DFT (PBE) run on orthorhombic La2 Nb1 O7 Y1 (Ama2) (remark: doubtful) finished: electron effective mass m* = 1.52 m_e
DFT (PBE) run on Pb3S2Se (P-3m1) (remark: doubtful) finished: electron effective mass m* = 0.15 m_e
DFT (PBE) run on tetragonal Cs2 F1 H5 Mn1 (I4mm) finished: electron effective mass m* = 3.90 m_e
GLLB-SC run on monoclinic Be2 Se2 Te3 Zn3 (Cm) finished: electron effective mass m* = 0.16 m_e
DFT (PBEsol) run on monoclinic B4 Be5 Mg1 O12 (P2/m) (remark: doubtful) finished: electron effective mass m* = 1.52 m_e
PBE+D3(BJ) run on triclinic Br3 Cl5 Ta1 Y1 (P1) (remark: doubtful) finished: electron effective mass m* = 2.15 m_e
DFT (PBEsol) run on monoclinic Al1 In2 N6 Sc3 (C2/m) finished: electron effective mass m* = 0.47 m_e
r2SCAN meta-GGA run on cubic Ca3 F8 Zn1 (Pm-3m) finished: electron effective mass m* = 0.57 m_e
rVV10 run on beta-InSe (remark: doubtful: the gap is so narrow that the bands may be inverted) finished: electron effective mass m* = 0.06 m_e; vs observed: InSe (phase not stated): electron mass = 0.143 m_e
DFT-LDA run on rhombohedral Ge1 Sb2 Se4 (R3m) (remark: doubtful: the gap is so narrow that the bands may be inverted) finished: electron effective mass m* = 0.14 m_e
DFT (PBE) run on tetragonal Cd1 Mo1 O6 Te1 (P-42_1m), nanosheet, 1L nanosheet finished: electron effective mass m* = 1.06 m_e
r2SCAN+rVV10 run on rhombohedral Al1 Bi2 Ga1 O6 (R3) finished: electron effective mass m* = 0.45 m_e